* substitutional hydrogen on an oxygen site, H_O, in amorphous indium gallium zinc oxide (In:Ga:Zn = 1:3:2), 24 sampled sites that can trap electrons, Fermi level at the conduction band minimum: DD-PBE0 (remark: a learned potential made the glass; not checked against measurements) percentage of sites whose stable charge state is -1 67 %, percentage of sites whose stable charge state is +1 33 %
* bare (100) face of TiC, reaction SiMe3(NMe2) → SiMe3* + NMe2* (SiMe3(NMe2) = (dimethylamino)trimethylsilane), 1.21 nm² cell: optB88-vdW//r2SCAN+rVV10 (remark: r2SCAN+rVV10 missed its lab check on barriers) activation barrier relative to the adsorbed state 1.46 eV, transition-state energy relative to the separated reactants 0.36 eV
* electron-impact dissociative attachment of GeCl2I2 gas forming GeClI2 and Cl⁻: r2SCAN-D4//ωB97X-D3(BJ) (remark: not checked against measurements) E_th (thermochemical, 0 K) -0.10 eV
* SiMe2Cl2 adsorbed on hydroxylated anatase TiO2(001), with 4.7 terminal OH per nm², coverage 0.78 per nm², intact: RPBE-D3//r2SCAN+rVV10 (remark: not checked against measurements; the real surface's reconstruction is left out) adsorption energy E_ads (negative = exothermic) -0.35 eV
* gaseous Pd(allyl), name: (allyl)palladium: ωB97M-V without VV10//ωB97X-D3(BJ) dipole moment 1.15 D
* hexagonal lanthana [P-3m1], nearest-neighbor V_O–V_La pair, charge -2, spin 1/2, on the O site with 4 La at a mean 2.39 Å, about Cs symmetry: r2SCAN on HSE06 geometries total spin population on the La atoms 0.69 electrons, total spin population on the O atoms 0.31 electrons
* (111) surface of silicon with one Br atop every top-layer Si atom, etch step (*Si)2SiBr2 + HBr(g) → (*Si)SiBr3 + *SiH (HBr breaking the Si-Si back bond; once the site has reacted with 1 HBr), 1.15 nm² cell: rev-vdW-DF2//r2SCAN+rVV10 (remark: not checked against measurements; includes the strain of a crowded layer) E_ads before reaction (negative = bound) -0.23 eV
* Mo–I pair (neutral atoms, isolated), lowest electronic state found, head-on collision, by centre-of-mass energy: scalar-relativistic ωB97M-V (remark: not checked against measurements) apsis of the collision at 1 eV 2.053 Å, apsis of the collision at 3 eV 1.965 Å, apsis of the collision at 10 eV 1.784 Å, apsis of the collision at 30 eV 1.547 Å, apsis of the collision at 100 eV 1.249 Å, apsis of the collision at 300 eV 0.972 Å
* bare GaN(10-10), Mo atom (in ClMoO2; bonded to 2 O and Cl, and to 2 N and Ga of the surface) of the adsorbed product of the step MoO2Cl2 → MoO2Cl* + Cl*, coverage 1.01 per nm²: HSE06 ΔSCF on r2SCAN+rVV10 geometries (remark: its lab check passed, but had no case like this; its calibration, in a metal, may not carry over; the product may have lower forms; less sure, as electrons probably drifted into a level that the hole pulls down; functionals disagree widely; less sure for a transition metal in a compound) Mo 3d5/2 XPS binding energy referred to the vacuum level of the surface before adsorption and calibrated to a single measured peak 237.43 eV
* Ru(0001) (clean) vs. a-TiO2 (4.1 OH nm⁻²), initial uptake of RuO4 with no inhibitor, precursor at 10 Pa: transition-state theory on rev-vdW-DF2//r2SCAN+rVV10 (no better than guessing on published processes) (remark: this method missed its lab check on sticking probabilities; first steps on ideal surfaces, not a film's selectivity; one patch of a glass that a learned potential made; the limits are for a further step that takes 1 s or no time; this approach missed its lab check on selectivity; uptake on Ru(0001) may be too high) log10 uptake-rate ratio, Ru(0001) over TiO2, at 150 °C (lower bound) 13.4, log10 uptake-rate ratio, Ru(0001) over TiO2, at 250 °C (lower bound) 11.8, log10 uptake-rate ratio, Ru(0001) over TiO2, at 350 °C (lower bound) 10.6, upper bound of log_10(r_Ru(0001)/r_TiO2), r = uptake rate, at 150 °C 22.3, upper bound of log_10(r_Ru(0001)/r_TiO2), r = uptake rate, at 250 °C 21.5, upper bound of log_10(r_Ru(0001)/r_TiO2), r = uptake rate, at 350 °C 20.9
* non-crystalline HfO2 layer over a non-crystalline SiO2 underlayer, Si atom (bonded to 3 O at 1.63 to 1.68 Å and 1 Si at 2.58 Å; 1.4 Å from the defect's centre; 2.0 Å into the amorphous SiO2 from the interface) at an O vacancy (charge 0; 3.1 Å into the amorphous SiO2 from the interface) in a stack: PBEsol ΔSCF on HSE06 geometries (remark: atoms' shifts narrowly missed their lab check; one small model of the interface; the frozen core made Si's shifts 12% too large in test molecules) Si 2p BE shift (reference: mean peak position inside the amorphous SiO2, defect absent) -0.35 eV, Si 2p core-level shift in the initial-state approximation, relative to the average for atoms inside the amorphous SiO2 in the absence of the defect 0.43 eV, final-state contribution to the Si 2p core-level shift relative to the mean line inside defect-free amorphous SiO2 -0.78 eV
* β-silicon nitride, C_i, charge +1, C1 symmetry, local vibrational mode: the highest of 2, mainly a stretch of N-C: r2SCAN proportion of the vibrational mode's kinetic energy localised on the carbon of the defect 0.59, mode kinetic energy fraction on N at 1.36 Å from the defect's C 0.37, angle of the mode eigenvector to the crystallographic c axis at the defect's carbon atom 67 degrees
* polar orthorhombic ZrO2 (space group 29) with cation-site Sb at 6.25% and compensating O vacancies on 1.56% of the O sublattice, stress-free, one quasi-random Zr30Sb2O63 cell: PBEsol ε_r^S (static, mean) 27.3, static dielectric constant along the long a axis at fixed strain 24.1, κ along b (static, fixed strain) 29.3, κ along the polar axis c (static, fixed strain) 28.5
* amorphous HfO2 film surface with an areal OH density of 6.7/nm², reaction C2H5S* → C2H4 + S* + H* at a full inhibitor layer of ethanethiol (bound by EtSH + OH* → C2H5S* + H2O; 3.3 per nm²), 1.19 nm² cell: transition-state theory on r2SCAN+rVV10 (remark: this method missed its lab check on layers' densities and losses; one patch of a glass that a learned potential made; the reference surface relaxed to a lower form; with estimated vibrations) base-10 logarithm of the per-site net rate in s⁻¹ at 150 °C, assuming no competing reactions -10.4, base-10 logarithm of the per-site net rate in s⁻¹ at 250 °C, assuming no competing reactions -6.0, base-10 logarithm of the per-site net rate in s⁻¹ at 350 °C, assuming no competing reactions -3.1, base-10 logarithm of the per-site net rate in s⁻¹ at 450 °C, assuming no competing reactions -0.9
* reaction Ti(CH3CH(CH3)O)4(NH)* → Ti(CH3CH(CH3)O)4* + NH* on N/Ti-terminated TiN(100): r2SCAN+rVV10//rev-vdW-DF2 (remark: the same calculation in rev-vdW-DF2 missed its lab check; the barrier may be too low, as DFT didn't follow the whole path) forward barrier E_a,fwd, referenced to the adsorbed reactant 1.79 eV
* gas-phase EI fragmentation pathway CClBrI2 + e⁻ → CClI2 + Br⁺ + 2e⁻: CCSD(T)//ωB97X-D3(BJ) E_th (thermochemical, 0 K) 13.86 eV
* gaseous SnCl3(NEt2)⁻, doublet, anion of: trichloro(diethylamido)tin: ωB97X-D3(BJ) largest chlorine–tin–nitrogen bond angle 103 degrees
* amorphous InGaZnO4, 11 O atoms (those within 4 Å of the defect) at an O vacancy (charge +2; the missing O was bonded to 1 Ga and 2 Zn; nearest metals Zn at 2.0 Å, Zn at 2.0 Å, Ga at 2.6 Å, Ga at 2.9 Å and In at 3.7 Å): r2SCAN (remark: not checked against measurements; a learned potential made the glass; includes a lasting rearrangement of the glass; without the cell's charged background, about 0.2 eV higher per unit of positive charge) initial-state ⟨E_B(defect) − E_B(no defect)⟩ for the O 1s level of the same atoms 0.13 eV
* gas-phase formation of CoH(CO)3 and AlH2(CH2CHCH2) from Co(CH2CHCH2)(CO)3 and AlH3 via ligand exchange: r2SCAN-D4//ωB97X-D3(BJ) (remark: not checked against measurements) enthalpy of reaction at 298 K 62.0 kJ mol⁻¹
* SiH2Cl* on Ni/Si-terminated NiSi(111): RPBE//rev-vdW-DF2 (remark: the same calculation in rev-vdW-DF2 missed its lab check) formation energy referenced to gas-phase SiH4, HCl and H2 -1.18 eV
* reaction Ru(Me-amd)2* + O* → Ru(Me-amd)* + CH3NC(CH3)(O)NCH3* on Ru(10-15), Me-amd: N,N'-dimethylacetamidinate: RPBE//rev-vdW-DF2 (remark: this method puts whole depositions too far uphill) reaction energy at infinite separation of the adsorbed species 1.40 eV
* polar orthorhombic ZrO2 (space group 29) with cation-site Mg at 9.38% and compensating O vacancies on 4.69% of the O sublattice, stress-free, one quasi-random Zr29Mg3O61 cell: LDA (remark: a more distorted form of the stress-free polar phase is lower) ε_r^S (static, mean) 32.4, static dielectric constant along the long a axis at fixed strain 21.8, κ along b (static, fixed strain) 27.1, κ along the polar axis c (static, fixed strain) 48.4
* bare W(110), reaction HfCl4 → HfCl3* + Cl* at a full inhibitor layer of ethanethiol (bound by EtSH → C2H5S* + ½ H2; 6.1 per nm²), 1.48 nm² cell, gas at 10 Pa: transition-state theory on r2SCAN+rVV10 (remark: not checked against measurements; a product has no bond to the surface, and might desorb; an unconfirmed saddle; other bonds change too; the inhibitors move aside, over an unknown barrier; with estimated vibrations) common logarithm of the rate coefficient for the reverse process (per second) at 250 °C 9.7
* Si0.5Ge0.5(100) (2×1) reconstruction with one H on each atom of the dimers, etch step (*Ge)2(*SiH)GeH + HCl(g) → (*Ge)2GeHCl + *SiH2 (HCl breaking the Ge-Si dimer bond), 1.22 nm² cell: r2SCAN+rVV10 (remark: one random arrangement of the alloy) zero-point correction to the activation barrier from the adsorbed state -0.05 eV, zero-point correction to the apparent activation barrier, measured from the separated reactants -0.03 eV, zero-point correction to the adsorption energy before reaction 0.01 eV, zero-point correction to ΔE_r, infinitely separated reactants to product 0.06 eV
* gaseous ZrMe⁻, triplet, anion of: methylzirconium: ωB97X-D3(BJ) Hirshfeld charge on Zr -0.58 e, q_Hirshfeld(CH₃) -0.42 e, net Hirshfeld spin population at the Zr site 1.95, integrated Hirshfeld spin density on the methyl group 0.05
* hydrogenated amorphous SiCN with 39 atomic percent hydrogen (simulated as Si36N22C28H54), reaction Si-H + HBr → Si-Br + H2 of one molecule with one Si-H bond, at one 1.49 Å bond picked for a low product, with the attacked Si bonded to 1 H and 3 N, and the leaving H to 1 Si: r2SCAN on r2SCAN+rVV10 geometries (remark: not checked against measurements; the glass is a bond-switching model) reactant complex energy with respect to the isolated molecule and the empty glass 0.54 eV
* α-cristobalite SiO2(101) with 4.9 single silanols per nm², reaction O-SiMe2(NMe2)* + H → O-SiMe(NMe2)(CH2)* + H2 (hydrogen abstraction by a radical; following O-H* + SiMe2(NMe2)2 → O-SiMe2(NMe2)* + HNMe2; the grafted Si is bonded to one O of the surface), 1.63 nm² cell: r2SCAN+rVV10 (remark: not checked against measurements) E_a from the adsorbed state 0.30 eV, transition-state energy relative to the separated reactants 0.20 eV, reverse barrier height with respect to the products in their adsorbed state 0.42 eV, ΔE‡_overall, largest rise from any state to a subsequent one, desorption step included 0.30 eV
* Hf0.5Zr0.5O2 (Pca2₁), (001) film at +2% biaxial strain, one quasi-random Hf16Zr16O64 cell, uniform polarization reversal through the tetragonal structure: HSE06 on r2SCAN+rVV10 geometries (remark: the tetragonal structure is no minimum here, so the path may pass by others) theoretical electronic band gap (at the transition state) 5.95 eV
* 2H-tungsten diselenide, Pb_W, with the pure elements as reservoirs: rev-vdW-DF2 with HSE06 band edges (remark: not checked against measurements) formation energy ΔE_f with the Fermi level at the center of the bandgap 4.97 eV, favoured charge state with the Fermi energy at the middle of the band gap -1 e
* adsorbate-free α-Al2O3(0001), ordered monolayer of the carboxylic acid C12H24O3 (R-COOH → RCOO* + H*, R = 11-hydroxyundecyl, H* on a surface anion), 2.56 molecules per nm², 1 per cell: rev-vdW-DF2 (remark: not checked against measurements) SAM formation energy per molecule vs the unfunctionalized surface and gas-phase precursor (negative if exothermic) -3.09 eV, monolayer formation energy per unit area from the uncoated surface and the gas (negative if favourable) -7.9 eV/nm²
* Al(CH3CH(CH2)CH3)2(Me-AMD) adsorbed on the Al/Ir-terminated IrAl(110) surface, Me-amd: N,N'-dimethylacetamidinate: RPBE//rev-vdW-DF2 (remark: the same calculation in rev-vdW-DF2 missed its lab check) E_ads (negative if bound) 0.08 eV, formation energy relative to Al(s), CH4(g), NH3(g) and H2(g) 10.91 eV
* trimolybdenum silicide [Pm-3n], Mo_Si antisite paired with an Si interstitial, lowest such form found: r2SCAN point-defect relaxation volume from a 128-site supercell calculation 26.2 Å3, QTAIM charge of the Mo antisite atom -0.02 e, Bader charge of the Si interstitial -0.40 e